Calculations on Sc6Zn4CdSi (Cmmm) with BEEF-vdW yield a calculated band gap Eg of 0.00 eV. Calculations on Ca3In2O6 (I4/mmm) (under 6 GPa pressure) with LDA yield a calculated band gap Eg of 1.18 eV.